Simulation summary

Q: What does HSE give for the Pt<sub>Si</sub>-F<sub>i</sub> associate in silicon (Si) (charge 0, spin 1/2, about Cs symmetry, nucleus: Si with 4 Si at 2.35 to 2.37 Å, 3.81 Å from the atom with the most spin, mean of 2 alike) (remark: sensitive to the k-mesh; the isotropic part lacks core polarization)?
A: The isotropic ²⁹Si hyperfine coupling a is -27.2 MHz and the axial ²⁹Si hyperfine coupling b (A∥ = a + 2b) is -3.71 MHz.